Calculated properties

1. Y₂Ir₄Ga₃Ge in P-4m2: DFT (r2SCAN) interband imaginary permittivity ε″ at 3 eV 13, interband imaginary permittivity ε″ at 5 eV 7.1
2. La2ZnAl in Pmm2: DFT (r2SCAN) color coordinate L* 83, CIELAB red-green coordinate a* 0.00, b* coordinate in CIELAB colour space 0.00, C* 0.00